Computed values

Within rev-vdW-DF2, monoclinic TaGaSeCl₄ in C2, No. 5 (-3% uniaxial strain along [100]) is found to have an energy relative to the unstrained cell of 2.099 meV/atom and a uniaxial stress, positive in tension of -0.677 GPa.
monoclinic InGaAl₂P₂Sb₂ in P2, No. 3 (+1.2% biaxial strain in the (001) plane) was studied in PET-OMat-S (machine-learned potential), where its energy relative to the unstrained cell equals 1.971 meV/atom and its mean in-plane stress, positive in tension equals 0.978 GPa.
trigonal InAlP₂ in P3m1, No. 156 (+3% biaxial strain in the (0001) plane, other dimensions held) was studied in N12, where its energy relative to the unstrained cell equals 22.67 meV/atom and its mean in-plane stress, positive in tension equals 5.160 GPa.
trigonal Fe₇Al₂ in P3̄m1, No. 164 (+2.4% biaxial strain in the (0001) plane) was studied in MACE-MPA-0 (machine-learned potential), where its energy relative to the unstrained cell equals 15.55 meV/atom and its mean in-plane stress, positive in tension equals 8.322 GPa.
Within MACE-MPA-0 (machine-learned potential), monoclinic CsK₂TlCl₄ in P2/m, No. 10 (+0.8% biaxial strain in the (001) plane) is found to have an energy relative to the unstrained cell of 0.383 meV/atom and a mean in-plane stress, positive in tension of 0.214 GPa.
orthorhombic GaAl₄N₅ in Immm, No. 71 (-3% uniaxial strain along [010]) was studied in PET-OMat-S (machine-learned potential), where its energy relative to the unstrained cell equals 7.528 meV/atom and its uniaxial stress, positive in tension equals -9.822 GPa.
Within r2SCAN, SnGeSi6 in P-42m (+2.4% biaxial strain in the (001) plane) is found to have an energy relative to the unstrained cell of 11.95 meV/atom and a mean in-plane stress, positive in tension of 3.536 GPa.
Within LDA, anti-Ruddlesden–Popper Ca₄Bi₂O (+3% shear strain between [100] and [001]) is found to have an energy relative to the unstrained cell of 1.774 meV/atom and a shear stress of 0.762 GPa.
Within HSE03, tau-manganese aluminum (-2.4% biaxial strain in the (110) plane) (remark: doubtful) is found to have an energy relative to the unstrained cell of 11.23 meV/atom and a mean in-plane stress, positive in tension of -4.919 GPa.
Within PBEsol, triclinic MgZnSi₂Sb₃P in P1, No. 1 (-1.6% uniaxial strain along [001]) is found to have an energy relative to the unstrained cell of 1.592 meV/atom and a uniaxial stress, positive in tension of -1.222 GPa.
Within SevenNet-l3i5 (machine-learned potential), Ga4AlP2As3 in R3m (-1.5% biaxial strain in the (0001) plane) is found to have an energy relative to the unstrained cell of 4.656 meV/atom and a mean in-plane stress, positive in tension of -2.274 GPa.
BN in F-43m (+0.5% biaxial strain in the (111) plane) was studied in PBEsol, where its energy relative to the unstrained cell equals 0.914 meV/atom and its mean in-plane stress, positive in tension equals 5.187 GPa.
Within r2SCAN, tetragonal Mg₂CuGaSe₄ in I4̄2m, No. 121 (+2.4% uniaxial strain along [110]) is found to have an energy relative to the unstrained cell of 2.706 meV/atom and a uniaxial stress, positive in tension of 1.478 GPa.
rhombohedral Sn₂GeSi₂ in R3̄m, No. 166 (-0.8% biaxial strain in the (0001) plane) was studied in HSE06, where its energy relative to the unstrained cell equals 1.602 meV/atom and its mean in-plane stress, positive in tension equals -1.169 GPa.
Within PET-OMat-S (machine-learned potential), rhombohedral zinc hexafluorostannate in R3̄, No. 148 (-3% biaxial strain in the (0001) plane) is found to have an energy relative to the unstrained cell of 2.235 meV/atom and a mean in-plane stress, positive in tension of -0.859 GPa.
Within BEEF-vdW, CaSnS2 in P4/mmm (+3% biaxial strain in the (001) plane, other dimensions held) is found to have an energy relative to the unstrained cell of 16.48 meV/atom and a mean in-plane stress, positive in tension of 3.358 GPa.
orthorhombic Ta₂NbWRu₂ in Cmmm, No. 65 (+3% uniaxial strain along [001], other dimensions held) was studied in PET-OMAD-S (machine-learned potential), where its energy relative to the unstrained cell equals 14.80 meV/atom and its uniaxial stress, positive in tension equals 9.786 GPa.
Within r2SCAN, tetragonal Al₂GeSe in I4̄2d, No. 122 (+2% biaxial strain in the (001) plane) is found to have an energy relative to the unstrained cell of 5.683 meV/atom and a mean in-plane stress, positive in tension of 1.874 GPa.
Within r2SCAN-L, delafossite copper aluminum oxide in R3̄m, No. 166 (+2% biaxial strain in the (10-10) plane) is found to have an energy relative to the unstrained cell of 11.00 meV/atom and a mean in-plane stress, positive in tension of 8.811 GPa.
rhombohedral Na₂PbHgCl₆ in R3, No. 146 (+1.5% uniaxial strain along [1-100], other dimensions held) was studied in r2SCAN, where its energy relative to the unstrained cell equals 0.704 meV/atom and its uniaxial stress, positive in tension equals 0.555 GPa.
orthorhombic BaSrPdAg in Amm2, No. 38 (+1% biaxial strain in the (001) plane) was studied in PET-OMat-S (machine-learned potential), where its energy relative to the unstrained cell equals 0.846 meV/atom and its mean in-plane stress, positive in tension equals 0.431 GPa.
monoclinic Sr₅MgS₆ in C2/m, No. 12 (-2.4% uniaxial strain along [010]) was studied in r2SCAN, where its energy relative to the unstrained cell equals 3.828 meV/atom and its uniaxial stress, positive in tension equals -1.984 GPa.
Within PBEsol, hexagonal magnesium nitride in P6₃/mmc, No. 194 (+3% biaxial strain in the (0001) plane) is found to have an energy relative to the unstrained cell of 17.98 meV/atom and a mean in-plane stress, positive in tension of 7.264 GPa.
rocksalt barium telluride in Fm3̄m, No. 225 (+1.5% biaxial strain in the (001) plane, other dimensions held) was studied in WC, where its energy relative to the unstrained cell equals 4.510 meV/atom and its mean in-plane stress, positive in tension equals 1.118 GPa.
Within r2SCAN, trigonal InAlN₂ in P3m1, No. 156 (-1.5% uniaxial strain along [0001]) is found to have an energy relative to the unstrained cell of 2.668 meV/atom and a uniaxial stress, positive in tension of -3.977 GPa.
Within CHGNet 0.3.0+D3(BJ) (machine-learned potential), tetragonal Cs₂KMoBrF₅ in I4mm, No. 107 (-1.5% biaxial strain in the (001) plane) is found to have an energy relative to the unstrained cell of 1.772 meV/atom and a mean in-plane stress, positive in tension of -0.791 GPa.
trigonal WSSe in P3̄m1, No. 164 (-2.4% biaxial strain in the (0001) plane, other dimensions held) was studied in LDA, where its energy relative to the unstrained cell equals 20.02 meV/atom and its mean in-plane stress, positive in tension equals -7.504 GPa.
Within PBEsol, monoclinic Zn₄AsPN₆ in Cm, No. 8 (-1% biaxial strain in the (010) plane) is found to have an energy relative to the unstrained cell of 2.378 meV/atom and a mean in-plane stress, positive in tension of -3.510 GPa.
Within N12, monoclinic AuAlS₂ in P2/c, No. 13 (+1.5% uniaxial strain along [001]) is found to have an energy relative to the unstrained cell of 1.344 meV/atom and a uniaxial stress, positive in tension of 1.755 GPa.
Within PET-MAD-S 1.6 (machine-learned potential), trigonal Pt₃Ag₂Cu in P3̄m1, No. 164 (+1% uniaxial strain along [11-20]) is found to have an energy relative to the unstrained cell of 0.978 meV/atom and a uniaxial stress, positive in tension of 1.965 GPa.
cooperite (platinum(II) sulfide) (+1.5% shear strain between [110] and [001]) was studied in r2SCAN, where its energy relative to the unstrained cell equals 0.380 meV/atom and its shear stress equals 0.435 GPa.
SnHfO3 in R3m (-4.5% biaxial strain in the (0001) plane, other dimensions held) was studied in LAK, where its energy relative to the unstrained cell equals 78.78 meV/atom and its mean in-plane stress, positive in tension equals -20.47 GPa.